compound, symmetry, system, theory, result
Ta3Nb4, I4/mmm, "W substituting for Ta (site 1 of 2), 1 in 15", PET-OMat-S (machine-learned potential), ΔE_sub -0.02 eV
RhRu5, #187, -, r2SCAN meta-GGA, average DOS within approximately ±0.2 eV of the Fermi level 0.863 states/eV per atom
Ga3In3N8Sc2, #8, "neutral N vacancy (site 6 of 8), 32-atom supercell, elemental reference states", GGA-PBEsol, formation energy E_f 2.12 eV
Pb3SnS4, R-3m, "(10-10) surface, 6.0 Å film", HSE06 hybrid DFT, γ_surf 0.31 J/m^2